HgNa3F6 (2-1-16) surface (space group R3) by r2SCAN+rVV10 → γ_surf 0.44 J/m2
PbGeS2 (space group R3m) by r2SCAN+rVV10 → mass per unit volume 6.22 g/cm³, signed distance to the hull of all other phases (positive above) 120 meV atom⁻¹, cohesive energy per atom 3.72 eV atom⁻¹
ordered GaSb0.5P0.5 (space group I-42d) by a learned potential, harmonic, on a structure that the potential relaxed and DFT didn't → lowest Γ-point optical phonon frequency from a machine-learned potential (negative if imaginary) 72 cm^-1, MLIP highest zone-center phonon frequency without the non-analytical correction 364 cm^-1, lowest phonon frequency at cell-doubling wavevectors from a machine-learning potential (negative if imaginary) 57 cm^-1, most negative phonon frequency (MLIP, 0 if no imaginary modes) 0 cm^-1, highest phonon frequency from a machine-learned interatomic potential 377 cm^-1, average vibrational frequency calculated with a machine-learned force field 198 cm^-1
InAsSe (space group Pnma) by r2SCAN+rVV10 → r2SCAN Boltzmann-transport lattice thermal conductivity κ_l along the best-conducting direction at 300 K 10.93 W/m-K, relative increase in κ_ph at T = 300 K with all elements monoisotopic (r²SCAN including dispersion forces) 0.72 %
Mn3Ga2Al (space group Cmmm), (131) surface by r2SCAN meta-GGA → γ_surf 1.30 J/m2
Li2AuSn (space group F-43m) by r2SCAN meta-GGA → minimum plasma energy over polarizations 6.81 eV, ω_p,mid/ω_p,max (principal values) 1, solar-weighted absorptance of a planar surface 31 %, light transmittance τ_v of a layer of thickness 10 nm under daylight illumination 83 %, −ε_1/ε_2 at 633 nm 2.78, reflectivity R(λ = 633 nm) 78 %
defect chalcopyrite Al2HgTe4, temperature: 300, mass of: Hg, mass: 112.4 by Boltzmann equation in r2SCAN+rVV10, with Hg's mass set to 112.4 → off-diagonal share of the phonon thermal conductivity at 300 K from r2SCAN Boltzmann transport with one atomic species assigned a different mass 2.00 %, Γ_4ph/Γ_total of heat-carrying phonons at 300 K (r2SCAN, BTE, mass of one element changed) 14.0 %, mean free path above which phonons carry half of the heat at 300 K (Boltzmann transport equation, r²SCAN, altered mass for one element) 77.5 nm, κ_ph,a (300 K, r2SCAN BTE, modified mass for one atomic species) 2.46 W/m-K, κ_L along b at 300 K (r2SCAN, phonon BTE, modified mass for one element) 2.46 W/m-K, κ_L along c at 300 K (r2SCAN BTE, mass of one atomic species changed) 2.45 W/m-K
MnLuSi (102) surface (space group Pnma) by r2SCAN meta-GGA → γ_surf 1.68 J/m2
RuTaSb (space group F-43m) by r2SCAN with the gap of HSE06, with independent particles → highest principal refractive index n_max (λ → ∞) 4.03, oscillator energy in the single-oscillator model of refractive index dispersion 4.0 eV
W2Si (space group I4/mcm), (112) surface by r2SCAN+rVV10 → workfunction 4.38 eV
ordered Mg0.125Zn0.875O (space group Cm) by r2SCAN meta-GGA → shear elastic modulus 43 GPa, elastic modulus (E) 117 GPa
BeEr6S5 (10-1) surface (space group C2/m) by r2SCAN meta-GGA → workfunction 2.83 eV
ordered Mg0.5Cd0.5Se (110) surface (space group I-42d) by r2SCAN meta-GGA → γ_surf 0.45 J/m2
Dion–Jacobson layered perovskite Nb2LaCsO7 by r2SCAN+rVV10 → bulk modulus B_0 88 GPa
Mg2Pt3O8 (space group R-3m) by r2SCAN meta-GGA → formation enthalpy -1.34 eV atom⁻¹
InBiS2 (space group P2_1/m) by HSE06 with spin-orbit coupling → calculated band gap 0.00 eV